Within HSE06, Ti4Au4AlIn3 (Imm2) is found to have an enthalpy of formation of -0.33 eV atom⁻¹.
AlIn5Sb6 (P31m) was studied in r²SCAN, where its enthalpy of formation equals -0.23 eV atom⁻¹.
Lu3Ru2Ge3 (Cmcm) was studied in r²SCAN+SOC (remark: doubtful: it includes the strain energy of another functional's geometry), where its enthalpy of formation equals -0.83 eV atom⁻¹.
Within r²SCAN+rVV10, CoCu (R-3m) (remark: doubtful: it includes the strain energy of another functional's geometry) is found to have an enthalpy of formation of 0.03 eV atom⁻¹.
Within r²SCAN-L, In2Ga4Te3SSe2 (Cm) (remark: doubtful: it includes the strain energy of another functional's geometry) is found to have an enthalpy of formation of -0.50 eV atom⁻¹.
BaPt2P3 (P21/c) was studied in BEEF-vdW (remark: doubtful: it includes the strain energy of another functional's geometry), where its enthalpy of formation equals -0.89 eV atom⁻¹.
Within mBEEF, tetragonal calcium titanate (I4/mcm) is found to have an enthalpy of formation of -3.43 eV atom⁻¹. Experiment gives CaTiO3 (perovskite, Pnma) a formation enthalpy of -1658.5 kJ/mol, or -3.4379 eV/atom (298 K).
Pd4Cu3In2 (C2/m) was studied in OFR2 (remark: doubtful: it includes the strain energy of another functional's geometry), where its enthalpy of formation equals -0.31 eV atom⁻¹.